According to HSE06 + one-dimensional multiphonon theory, the S$_\text{N}$-H$_\text{i}$ complex in wurtzite GaN [P6$_3$mc] (total magnetic moment 0 μB for q = +2 and 1 μB for q = +1) (remark: one charge is never the lowest (negative U); the pair isn't bound at some charges; from an extrapolated curve; such values missed their lab check badly, and real capture can be far faster) has a direct non-radiative multiphonon capture cross-section for electrons at 150 K, defect initially in charge state +2 of 2.2e-14 cm².